Calculated properties

Ba2ZrPbO6 (P4/mmm) was studied in HSE06 hybrid DFT, where its calculated minimum vertical band gap equals 2.166 eV.

mu-Mo6Co7 was studied in HLE17, where its DOS near EF (about ±0.4 eV) equals 1.209 states/eV per atom, its spin polarisation in the vicinity of the Fermi level equals -23.60 % and its largest local spin magnetic moment μ_spin equals 1.747 Bohr magnetons.

LiScTi2O6 (R3) was studied in DFT (PBEsol), where its calculated minimum vertical band gap equals 3.377 eV.

Within PET-OMat-S (machine-learned potential), Al7N5P2 (R3m) is found to have a bulk elastic modulus of 135 GPa.

Li2HgSiS2Se2 (Fmm2) was studied in r²SCAN+D3(BJ) (remark: without LO-TO splitting), where its ω_max(Γ) equals 501 cm⁻¹.

Ba4CuAuSb2 (P4/mmm) was studied in DFT (PBEsol) (remark: without LO-TO splitting), where its ω_max(Γ) equals 113 cm⁻¹.

Ag3PSe4 (Pmn21) (+3% biaxial strain in the (001) plane, other dimensions held) was studied in DFT (PBEsol), where its E_strain equals 14.01 meV/atom and its average in-plane stress (σxx + σyy)/2 (tensile > 0) equals 3.028 GPa.

Pb2CdSnTe4 (Cccm) (ε_[100] = +0.8%, uniaxial) was studied in mBEEF, where its DOS near EF (about ±0.4 eV) equals 0.094 states/eV per atom.

Within optPBE-vdW, C5H4N2Se2 (P21/m) (at 1 GPa) is found to have an atomic volume of 11.7 Å3/atom.

Cd2SnHg3Te6 (Cm) (under 4 GPa) was studied in r2SCAN meta-GGA, where its calculated energy gap equals 0.00 eV.

Within WC, hcp Fe is found to have a DOS near EF (about ±0.2 eV) of 1.167 states/eV per atom and a Fermi velocity averaged over the Fermi surface of 3.714 10⁵ m/s.

Cd2SnS2Te (I4/mmm) (keeping the Pb2SnS2Te lattice) was studied in r2SCAN meta-GGA, where its DOS near EF (about ±0.2 eV) equals 0.120 states/eV per atom.

CsNbCl6 (R-3m) was studied in DFT (PBEsol) (remark: without LO-TO splitting), where its ω_max(Γ) equals 364 cm⁻¹.

Ti2CrIr2CuGa2 (P-4m2) (P-4m2 atomic arrangement with 33% mixed pairs) was studied in r2SCAN meta-GGA, where its atomic volume equals 13.8 Å3/atom.

C16H11BrO (P21/c) was studied in DFT-LDA, where its directional harmonic mean hole mass ⟨1/mh*⟩⁻¹ equals 4.683 mₑ.

Within PBE0-1/3, Au2Mo2O7 (P-1) (remark: without LO-TO splitting) is found to have an ω_max(Γ) of 1098 cm⁻¹.

ScInGaAlSe6 (R3) was studied in DFT (PBEsol), where its bulk elastic modulus equals 40 GPa.

FeIn2S4 (I-4) was studied in DFT-LDA, where its total magnetic moment per atom equals 0.57 μB per atom.

Within WC, CsFeF6 (R-3) is found to have a calculated energy gap of 1.71 eV.

Ag2CdSnSe3Te (Ama2) was studied in HSE06 hybrid DFT, where its calculated energy gap equals 0.00 eV.

Within HISS, CeFeGe2 (Cmcm) (keeping the CeFeSi2 lattice) (remark: doubtful: the k-mesh, or the interpolation on it, may be too coarse) is found to have a DOS near EF (about ±0.2 eV) of 0.550 states/eV per atom.

HfZrRuNi (P4mm) was studied in DFT (PBEsol), where its DOS near EF (about ±0.2 eV) equals 0.762 states/eV per atom and its Fermi velocity averaged over the Fermi surface equals 3.741 10⁵ m/s.

AgCu2Sn4 (C2/m) was studied in r2SCAN meta-GGA, where its DOS near EF (about ±0.2 eV) equals 0.356 states/eV per atom, its Hill-averaged shear modulus GH equals 19.78 GPa, its Hill-averaged Young's modulus equals 54.39 GPa, its Poisson's ratio (Hill) equals 0.375, its speed of sound (longitudinal, polycrystalline) equals 3.519 km s⁻¹ and its transverse elastic wave velocity in the polycrystal equals 1.574 km s⁻¹.

PbCd2ZnSe4 (P1) (P1 atomic arrangement with 54% mixed pairs) was studied in HSE06 hybrid DFT, where its calculated energy gap equals 1.61 eV.